Calculated properties

Within r²SCAN, CsGaSe$_2$O$_8$ in C2/m is found to have an electron m* (∥ b) of 0.41 m_0, an electron effective mass along a direction 10° from [100] of 0.64 m_0 and an effective electron mass at 10° to the ab-plane normal of 0.92 m_0.
Ba$_2$CaB$_2$O$_6$ in C2/m was studied in r²SCAN, where its effective electron mass at 23° to the ab-plane normal equals 0.53 m_0, its electron effective mass along a direction 23° from [100] equals 1.0 m_0 and its electron m* (∥ b) equals 1.3 m_0.
ReMoNdO$_8$ in P2$_1$/c was studied in r²SCAN, where its electron mass 18° off the [10$\bar{1}$] direction equals 2.8 m_0, its electron m* (∥ b) equals 3.8 m_0 and its electron mass 24° off the [101] direction equals 8.2 m_0.
CrMnY$_2$O$_6$ in P2$_1$/c was studied in r²SCAN+U, where its electron m* (∥ b) equals 2.5 m_0, its electron effective mass along a direction 3° from [100] equals 3.2 m_0 and its effective electron mass at 3° to the ab-plane normal equals 14 m_0.
Within r²SCAN+rVV10, Rb$_5$CmO$_4$ in Pmmn is found to have an electron effective mass m$_e$* along the a direction of 0.45 m_0, an electron m* (∥ b) of 0.47 m_0 and an electron effective mass m$_e$* along the c direction of 0.51 m_0.
NaB12CP in Ima2 was studied in r²SCAN, where its electron effective mass m$_e$* along the c direction equals 0.43 m_0, its electron m* (∥ b) equals 0.45 m_0 and its electron effective mass m$_e$* along the a direction equals 0.63 m_0.
Within r²SCAN, Sr$_3$SiO$_5$ in P4/ncc is found to have an electron eff. mass (ab plane) of 0.43 m_0 and an electron effective mass m$_e$* along the c direction of 0.42 m_0.
Within r²SCAN, Cs2NbOF5 in I4mm is found to have an electron eff. mass (ab plane) of 20 m_0.
Within r²SCAN+rVV10, Ca$_3$GeCl$_8$ in R$\bar{3}$m is found to have an electron eff. mass (ab plane) of 0.82 m_0 and an electron effective mass m$_e$* along the c direction of 4.2 m_0.
Within r²SCAN+rVV10, C$_{28}$H$_{32}$MnN$_{10}$O$_8$ in P$\bar{1}$ is found to have an electron effective mass at 7° from the b axis of 13 m_0 and an effective electron mass at 10° to the ab-plane normal of 27 m_0.
CuAg$_2$LiCl$_4$ in Pmn2$_1$ was studied in r²SCAN, where its electron effective mass m$_e$* along the c direction equals 0.37 m_0, its electron m* (∥ b) equals 0.39 m_0 and its electron effective mass m$_e$* along the a direction equals 0.42 m_0.
Within r²SCAN, stillwellite-type BaBAsO$_5$ is found to have an electron eff. mass (ab plane) of 0.51 m_0 and an electron effective mass m$_e$* along the c direction of 0.65 m_0.